Computed values

Within r2SCAN, the (110) facet of Zr₂Ni₂Sn (P4/mbm, no. 127) (outermost layer half a plane of Sn, subsurface Zr) is found to have a work function of 4.17 eV.
Within r2SCAN, the (100) surface of TmRhGe (Pnma) (ending in half a plane of Tm over Rh) is found to have a work function of 3.58 eV.
The (100) facet of Sc₂Pt₂In (P4/mbm, no. 127) (outermost layer half a plane of In, subsurface Pt) was studied in r2SCAN, where its work function equals 4.13 eV.
The (010) facet of Mn₃Al₂B₂ (Cmmm, no. 65) (outermost layer Mn, subsurface Al) was studied in r2SCAN, where its work function equals 3.81 eV.
The (211) facet of CeRu₄P₁₂ (Im3̄, no. 204) (outermost layer P, subsurface CeRu₂) was studied in r2SCAN, where its work function equals 4.05 eV.
The (001) surface of HfZr3Ga2 (Fmm2) (ending in 2 Zr over Zr) was studied in r2SCAN, where its work function equals 3.32 eV.
The (0001) facet of MoAl₅ (P321, no. 150) (outermost layer 3 Al, subsurface MoAl₂, 3 Al, MoAl₂, 3 Al, MoAl₂, 3 Al, MoAl₂, 3 Al, MoAl₂, 3 Al and Al) was studied in r2SCAN, where its work function equals 4.27 eV.
The (110) facet of Zr₃In (Pm3̄m, no. 221) (outermost layer 2 Zr, subsurface ZrIn) was studied in r2SCAN, where its work function equals 3.32 eV.
Within r2SCAN, the (110) surface of FeSn2 (I4/mcm) (ending in half a plane of Sn over Sn) is found to have a work function of 4.46 eV.
Within r2SCAN, the (001) facet of FeNiP₆ (C2/m, no. 12) (outermost layer P, subsurface 2 P) is found to have a work function of 5.10 eV.
Within r2SCAN, the (101) surface of Zr3Te (I-4) (ending in Te over Te and Zr) is found to have a work function of 3.79 eV.
The (100) surface of Ru2NbIn (Fm-3m) (ending in NbIn over 2 Ru) was studied in r2SCAN, where its work function equals 4.06 eV.
The (100) facet of BaMg₃Ge₂ (C2/m, no. 12) (outermost layer Mg, subsurface Ge, Mg and Ba) was studied in r2SCAN, where its work function equals 3.54 eV.
Within r2SCAN, the (011) facet of Fe₃Co (Immm, no. 71) (outermost layer Fe, subsurface Fe and Co) is found to have a work function of 4.01 eV.
Within r2SCAN, the (010) facet of YRh₃Si₂ (Imma, no. 74) (outermost layer YRh, subsurface Si) is found to have a work function of 4.00 eV.
Within r2SCAN, the (100) facet of La₃Nb₈O₂₄ (C2/m, no. 12) (outermost layer O, subsurface O and Nb₂O₂) is found to have a work function of 3.36 eV.